{"compound": "Al3 Cr1 O6", "space_group": "R3", "method": "r2SCAN meta-GGA", "largest spin moment on one atom [μB]": 2.880}
{"compound": "Mg2 Mn1 O8 Ta2", "space_group": "C2/c", "method": "PBE+U", "net moment [μB/atom]": 0.0}